[r2SCAN meta-GGA] InBi2Se4Cl [C2/m], neutral Se vacancy (V_{Se}) (next to 2 Bi and 1 In), 24-atom cell, μi = μi(pure element) (remark: doubtful: it relaxed to a cell whose proportions differ from the given one's by over 8%): ΔEf = 2.04 eV
[HSE06 hybrid DFT] GaIn3P4 [I-42m], neutral Cu interstitial (Cu_{i}), 32-atom cell, μi = μi(pure element) (remark: doubtful: it includes the strain energy of another functional's geometry): ΔEf = 1.97 eV